First-principles data

An F atom (bonded to W, and to In of the surface; one of 2 alike) of intact adsorbed WF6 on amorphous InGaZnO4 surface at a coverage of 6.9 OH per nm² (coverage 0.86 per nm²) was studied in HSE06 ΔSCF on r2SCAN+rVV10 geometries (remark: not checked against measurements; one small patch, and a learned potential made the glass; the surface is metastable, as it has a lower form; a bond of the surface opens), where its F 1s core-level shift (CLS) from the line of F bound to W in gas-phase WF6 equals -3.63 eV.
Within optB88-vdW//r2SCAN+rVV10, the reaction O-H* + Al(iBu)3 → O-Al(iBu)2* + isobutane (Al(iBu)3 = triisobutylaluminium) on a-SiO2 with a surface OH coverage of 4.1 per nm² (1.45 nm² cell) (remark: r2SCAN+rVV10 missed its lab check on barriers; one patch of a glass that a learned potential made; the reference surface relaxed to a lower form; the slab has a lower form) is found to have a ΔE_TS (vs. separated reactants) of -1.23 eV.